Calculated properties

We ran PBEsol on N_{C} (next to 6 Zr) in rhombohedral Hf2Zr2WC5 (R-3m) (6.67% N-doped) (remark: doubtful: the cells may differ in a second way, such as a distortion that only some of them made, so their differences needn't come from the stated change) and found that its density of states N(E) averaged over approximately EF ± 0.4 eV is 0.226 states/eV per atom.
When v_{N}^{0} (next to 2 Hf, 3 Ti and 1 Zr) in tetragonal ordered Hf0.25Zr0.25Ti0.5N (I-4m2) (32 atoms/cell) is calculated with r²SCAN, the density of states N(E) averaged over approximately EF ± 0.4 eV is 0.412 states/eV per atom.
When tetragonal AgSbTeSe (I-4m2) is calculated with LAK, the density of states N(E) averaged over approximately EF ± 0.4 eV is 0.364 states/eV per atom.
When WVS2Te2 (P-6m2) is calculated with PBE, the density of states N(E) averaged over approximately EF ± 0.4 eV is 0.437 states/eV per atom, the electron spin polarization in an energy window around EF is -21.30 % and the highest spin moment of any atom is 0.601 μ_B.
We ran LDA on O_{i}^{0} in L12 Ag3In (32 atoms/cell) (remark: doubtful) and found that its density of states N(E) averaged over approximately EF ± 0.4 eV is 0.292 states/eV per atom.
When v_{Ir}^{0} in hcp iridium (P6_3/mmc) (36 atoms/cell) is calculated with MS2, the density of states N(E) averaged over approximately EF ± 0.4 eV is 1.129 states/eV per atom.
We ran r2SCAN+D3(BJ) on v_{Se}^{0} (site 4 of 6) in monoclinic HfTaSe3Te (Pm) (24 atoms/cell) and found that its density of states N(E) averaged over approximately EF ± 0.4 eV is 0.474 states/eV per atom.
We ran PBE on Bi substituting for Nb (next to 3 C and 2 N) in Nb3VC2N2 (P-6m2) (16.7% Bi) and found that its density of states N(E) averaged over approximately EF ± 0.4 eV is 0.497 states/eV per atom and its electron spin polarization in an energy window around EF is 1.94 %.
We ran r²SCAN on orthorhombic SRO (Cmcm) and found that its density of states N(E) averaged over approximately EF ± 0.4 eV is 0.608 states/eV per atom.
We ran PBE on TaNbN2 (Pmc21) and found that its density of states N(E) averaged over approximately EF ± 0.4 eV is 0.352 states/eV per atom, its arithmetic mean of the Voigt and Reuss shear moduli is 64.69 GPa, its E_VRH is 176.1 GPa and its Poisson's ratio (Voigt–Reuss–Hill average) is 0.361.
We ran PBEsol on tetragonal Sr4Sb4Bi3P (I4mm) and found that its density of states N(E) averaged over approximately EF ± 0.4 eV is 0.369 states/eV per atom.
We ran PBEsol on ReO3-type molybdenum trioxide (Pm-3m) and found that its density of states N(E) averaged over approximately EF ± 0.4 eV is 0.194 states/eV per atom.
We ran PBEsol on hexagonal LuRu3B2 (P6/mmm) and found that its density of states N(E) averaged over approximately EF ± 0.4 eV is 0.650 states/eV per atom.
We ran LDA on v_{Se}^{0} in mäkinenite (nickel selenide) (30 atoms/cell) and found that its density of states N(E) averaged over approximately EF ± 0.4 eV is 0.615 states/eV per atom.
When O_{C} in rhombohedral ordered Hf0.5Ti0.5C (R-3m) (substituted fraction x = 1/14) is calculated with AM05, the density of states N(E) averaged over approximately EF ± 0.4 eV is 0.173 states/eV per atom.
When hexagonal ZrCo6Si2Ge4 (P-6m2) is calculated with r2SCAN+rVV10 (remark: doubtful: the average over energy may be far from the value at the Fermi level itself, and can even change the other way), the density of states N(E) averaged over approximately EF ± 0.4 eV is 0.538 states/eV per atom.
We ran r²SCAN on a neutral In-on-Au antisite (next to 3 Ag, 6 Au and 2 In) in Au3AgIn (P3m1) (30-atom cell) (remark: doubtful) and found that its density of states N(E) averaged over approximately EF ± 0.4 eV is 0.350 states/eV per atom.
When Pd substituting for Cu (next to 4 Cu and 8 Ni) in Ni4MnCu3 (I4/mmm) (8.33% Pd) is calculated with PBEsol (remark: doubtful), the density of states N(E) averaged over approximately EF ± 0.4 eV is 0.940 states/eV per atom and the electron spin polarization in an energy window around EF is -19.91 %.
We ran r²SCAN on Co_{Os} in cubic ZrOs (Pm-3m) (12.5% Co-doped) (remark: doubtful) and found that its density of states N(E) averaged over approximately EF ± 0.4 eV is 0.253 states/eV per atom.
When monoclinic zirconium trialuminide (C2/m) is calculated with PBEsol, the density of states N(E) averaged over approximately EF ± 0.4 eV is 0.261 states/eV per atom.
When P_{As}^{0} in trigonal In2AlP2As (P-3m1) (24 atoms/cell) is calculated with LDA, the density of states N(E) averaged over approximately EF ± 0.4 eV is 0.408 states/eV per atom.
When 1T-titanium diselenide is calculated with LDA, the density of states N(E) averaged over approximately EF ± 0.4 eV is 0.324 states/eV per atom.
When TiVO4 (Cmmm) is calculated with LAK, the density of states N(E) averaged over approximately EF ± 0.4 eV is 0.308 states/eV per atom, the electron spin polarization in an energy window around EF is 99.75 % and the highest spin moment of any atom is 1.026 μ_B.
When Co_{Fe} in rhombohedral iron (R-3m) (doped with 11.1% cobalt and biaxially strained by +4.5% in the (111) plane) is calculated with PW91, the density of states N(E) averaged over approximately EF ± 0.4 eV is 0.828 states/eV per atom, the electron spin polarization in an energy window around EF is 10.85 %, the cell spin magnetic moment is 20.58 μ_B and the highest spin moment of any atom is 2.431 μ_B.
We ran r²SCAN on Si substituting for Sb in Ag3Sb (Pmmn) (under +1% of biaxial strain in the (010) plane, 25% Si) and found that its density of states N(E) averaged over approximately EF ± 0.4 eV is 0.246 states/eV per atom.
When monoclinic ordered Ba0.5Sr0.5Pb (Pm) is calculated with PBEsol, the density of states N(E) averaged over approximately EF ± 0.4 eV is 0.473 states/eV per atom and the BaPb–SrPb mixing energy (Cmcm endmembers as reference) is 2.455 meV per atom.
We ran r²SCAN on hexagonal LaPt5 (P6/mmm) and found that its density of states N(E) averaged over approximately EF ± 0.4 eV is 0.642 states/eV per atom.
When Pt2Si3C3Sn2 (P3m1) is calculated with r²SCAN, the density of states N(E) averaged over approximately EF ± 0.4 eV is 0.238 states/eV per atom.
When trigonal TiVRuC (P-3m1) is calculated with AM05, the density of states N(E) averaged over approximately EF ± 0.4 eV is 0.689 states/eV per atom.
When rhombohedral Al2NP (R-3m) is calculated with PBE, the density of states N(E) averaged over approximately EF ± 0.4 eV is 0.197 states/eV per atom.
We ran PBE on In_{Al} (site 7 of 8) in tetragonal ScHf3Al12 (P4mm) (substituted fraction x = 1/24) and found that its density of states N(E) averaged over approximately EF ± 0.4 eV is 0.289 states/eV per atom.
We ran TPSS on Ta_{W} in trigonal NbWSe4 (P-3m1) (substituted fraction x = 1/6) and found that its density of states N(E) averaged over approximately EF ± 0.4 eV is 0.502 states/eV per atom.